First-principles data

Compound & Space group & System & Method & Tensile surface stress averaged over directions [N/m] \\
\hline
(010)-oriented monoclinic V2Se9 surface & C2/c & terminated by 3 Se, with 2 Se beneath & r²SCAN+rVV10 & 0.0 \\
(001)-oriented monoclinic La3RuSi3 surface & C2/m & LaSi-terminated, with La beneath & r2SCAN & 1.8 \\
(100)-oriented tetragonal SrZnPF surface & P4/nmm & SrZnPF-terminated, with SrZnPF beneath & r2SCAN & 0.0 \\
Nb4FeP & P4/mcc & (001) surface, ending in half a plane of FeP over 4 Nb & r2SCAN & 2.2 \\